- tetragonal Ba2Sc2Si2O (space group #139): r2SCAN+rVV10 volume 24.3 A^3/atom
- HfTi3Zn2 (space group P4/mmm): r²SCAN ε2^inter(0.5 eV) 60, ε2^inter(0.75 eV) 47, ε2^inter(1 eV) 39, ε2^inter(1.25 eV) 33, ε2^inter(1.5 eV) 28, ε2^inter(2 eV) 20
- trigonal AgTaMoO6 (space group #163): r2SCAN shifted to the HSE06 gap theoretical excess of the optical onset over the energy gap 0.23 eV, direct absorption edge (α = 10 μm⁻¹) 2.62 eV, direct contribution to the absorption coefficient at 589 nm 0.00 per μm, ideal PCE at 0.5 μm absorber thickness (direct transitions only) 14.6 %
- triclinic Au2(Se6)(AsF6)2 (space group #2): r2SCAN+rVV10 arsenic electric field gradient (Vzz) 0.69 ×10²¹ V/m², EFG asymmetry (As) 0.07, modulus of the arsenic nuclear quadrupole coupling e²Qq/h 5.15 MHz, maximum arsenic nuclear quadrupole resonance (NQR) frequency 2.58 MHz